First-principles data

* Hf2PdAl3 [P63/mmc], neutral Pd-on-Al antisite, 36-atom cell: r2SCAN electronic DOS in a window of about ±0.4 eV centered on the Fermi energy 0.744 states/eV per atom
* Ba3SrSi6 [Amm2]: LDA (remark: doubtful: it includes the strain energy of another functional's geometry) formation energy from the elements -0.5 eV/atom
* TaMoN [P4/nmm], chromium dopant on a molybdenum site (Cr(Mo)), sublattice concentration 1/8: MACE-MPA-0 (machine-learned potential) substitutional energy 0.4 eV
* Ti₆Ir₅ [Cmmm]: HSE06 electronic DOS in a window of about ±0.4 eV centered on the Fermi energy 0.590 states/eV per atom
* LaYCu₂Si₂ [P-3m1]: r2SCAN average volume per atom 20 Å³/atom
* Ta₅Nb₇ [Cmmm]: r2SCAN-L electronic DOS in a window of about ±0.4 eV centered on the Fermi energy 1.403 states/eV per atom
* Mn₂AlO₆, (10-10)-oriented slab, around 8 Å in thickness, indices relative to the ordered structure's axes, outermost Mn exchanged for Zn: HSE06 E_vac − EF 5.8 eV
* MgMo₃S₄ [P-1], antimony dopant on a sulfur site (Sb(S)) (site 3 of 4), sublattice concentration 1/16: LDA (remark: doubtful: it includes the strain energy of another functional's geometry) substitutional energy 2.7 eV
* CaMgPt₂Al(100) surface [I-4m2], 12.3 Å thin film: r2SCAN+D3(BJ) E_vac − EF 3.6 eV
* TiCu2Ga [Fm-3m], (110) surface, 6.3 Å film: MACE-MPA-0 (machine-learned potential) γ_surf 1.5 J/m^2
* SrTl₂P₂ [C2/m]: LDA electronic DOS in a window of about ±0.4 eV centered on the Fermi energy 0.095 states/eV per atom
* tetragonal perovskite monostrontium ruthenate [I4/mcm], hafnium dopant on a strontium site (Hf(Sr)), sublattice concentration 1/8: PBEsol+DMFT long-time d-shell moment in the paramagnet (maximum over sites) 1.051 μ_B, max. instantaneous d moment 1.744 μ_B